Crystal & Symmetry & Case & Theory & Remark & Result \\
\hline
Al diffusion in the Σ9 symmetric tilt grain boundary of fcc Cu with (221) boundary plane and [11̄0] tilt axis & - & - & r²SCAN & this method missed its lab check & Ea along [11̄0], with any defect formation energy included 1.03 eV; Ea along [114̄], with any defect formation energy included 1.03 eV; activation energy in the easiest direction minus the bulk value -0.85 eV; effective boundary activation energy with segregation, Qgb + E_seg, minus the bulk activation energy (lowest-Q direction) -0.87 eV \\
elemental magnesium & P6₃/mmc & cleavage fracture on (101̄0) planes, cleaved between atomic layers spaced 1.83 Å apart & r2SCAN+rVV10 on r2SCAN geometries & not checked against measurements & work of cleavage into two relaxed (1×1) surfaces 1.586 J/m2; unrelaxed work of separation (both surfaces combined) 1.606 J/m2; σ_max of the rigid traction–separation curve (estimated at the r²SCAN peak position) 8.42 GPa \\
a single Ag adatom on Si(111), with one Cl on each top Si atom & - & - & transition-state theory on HSE06//r2SCAN+rVV10 with r2SCAN+rVV10's prefactor & the same calculation in r2SCAN+rVV10 missed its lab check on barriers; the program warned about an electronic state & k_hop per path along the easiest direction (T = 25 °C) 6.2e+09 s⁻¹; k_hop per path along the easiest direction (T = 100 °C) 1.9e+10 s⁻¹; k_hop per path along the easiest direction (T = 250 °C) 7e+10 s⁻¹ \\
cobalt metal & P6₃/mmc & under (112̄0)[0001] shear, all other stress components relaxed & r²SCAN & - & true shear stress τ at γ = 1.4% 1.30 GPa; true shear stress τ at γ = 3.5% 3.04 GPa; true shear stress τ at γ = 7% 5.29 GPa; true shear stress τ at γ = 8.8% 6.22 GPa; true shear stress τ at γ = 10.5% 6.80 GPa \\
cubic yttrium sesquioxide & - & germanium on the yttrium site neighboring an oxygen vacancy defect, charge -2, spin 1/2, on the Y site with 6 O at a mean 2.28 Å, about C1 symmetry, nucleus: Y with 5 O at 2.20 to 2.36 Å and 1 Ge at 2.94 Å, 2.94 Å from the atom with the most spin & HSE & the isotropic part lacks core polarization & ⁸⁹Y isotropic hyperfine coupling constant -46.4 MHz; ⁸⁹Y uniaxial hyperfine constant (A∥ − a_iso)/2 -3.48 MHz \\
α-quartz germanium(IV) oxide & - & lead on the germanium site & r²SCAN & - & d_min(Pb–O), q = +1 1.98 Å; lead displacement from the lattice site in the +1 charge state 0.59 Å; d_min(Pb–O), q = -2 2.21 Å; lead displacement from the lattice site in the -2 charge state 0.72 Å \\
Al3 Ni2 & P3̄m1 & Ir impurity, element-rich limits at μi = μi(pure element) or where a vacancy formation energy reaches zero, other compounds neglected & PBEsol on r2SCAN geometries & the same calculation in r2SCAN missed its lab check & activation energy for Ni-vacancy-mediated diffusion at equilibrium under Ni-rich conditions, referenced to the most stable site 5.02 eV; equilibrium Ea for Ni-vacancy-assisted diffusion from the ground-state site, Al-rich 3.46 eV \\
nickel & Fm3̄m & [112̄]-oriented open step edge on the (111) face, 6-fold coordinated Ni atom (neighbors within 2.94 Å) on the stepped (354) surface with 9.8 Å wide terraces and unreconstructed single-layer steps & GGA-PBEsol & - & outward displacement from the bulk position normal to the vicinal surface -0.13 Å; average bond length change relative to bulk -2.7 %; centroid of the occupied d-projected DOS with respect to EF -1.62 eV; atomic moment μat 0.77 μB \\
wurtzite gallium mononitride & P6₃mc & cadmium on the gallium site neighboring zinc on the gallium site, charge 0, spin 1, about C1 symmetry, nucleus: Ga with 4 N at 1.94 to 1.95 Å, 4.77 Å from the atom with the most spin & r2SCAN on HSE06 geometries & - & ⁶⁹Ga quadrupolar coupling constant CQ 8.22 MHz; ∫(ρ↑ − ρ↓) dV over the atom's Voronoi cell -0.003 electrons \\
monoclinic hafnium(IV) oxide & P2₁/c & yttrium on the hafnium site neighboring a copper interstitial defect, charge -1, spin 1/2, about C1 symmetry, nucleus: Cu with 3 O at 1.94 to 2.19 Å and 4 Hf at 2.57 to 2.75 Å, part of the defect and with the most spin & PBEsol on HSE06 geometries & transition-metal guests' couplings missed their lab check; this charge is never the stable one & A_iso(⁶³Cu) 1955 MHz; anisotropic part (A∥ − A_iso)/2 of the ⁶³Cu hyperfine interaction 34.0 MHz \\
amorphous In-Ga oxide (In:Ga = 1:2) & - & O atom (neighbours Ga at 1.83 Å (which has 4 O), Ga at 1.86 Å (4 O), Ga at 1.94 Å (3 O); 3.0 Å from the defect) at an O vacancy (charge 0; the missing O was bonded to 1 In and 2 Ga; nearest metals Ga at 1.6 Å, Ga at 1.7 Å, In at 2.2 Å, In at 3.3 Å and Ga at 3.5 Å), 1 eV broadening, energy scale calibrated to ZnO's measured peak & r2SCAN with half a core hole & not checked against measurements; a learned potential made the glass & peak absorption cross section at the oxygen K edge (1st peak out of 3) 1.28 Mb; O K-edge XAS intensity at the top of peak 2 of 3 (as a cross section) 1.07 Mb; O K-edge XANES intensity at the top of peak 3 of 3 (as a cross section) 0.55 Mb \\
amorphous In-Ga-Zn-O (In:Ga:Zn = 2:1:2) & - & Zn atom (bonded to 4 O; 3.11 Å from the defect) at interstitial H (charge -1; as a hydroxyl; nearest metals Zn at 2.5 Å, In at 2.7 Å, In at 2.8 Å, In at 3.0 Å and Zn at 3.1 Å) & HSE06 on r2SCAN geometries & such values missed their lab check; a learned potential made the glass; metals trap two of the electrons, and in HSE06 such forms are almost never as stable as charge +1; includes a lasting rearrangement of the glass & C_Q(⁶⁷Zn) -27.0 MHz \\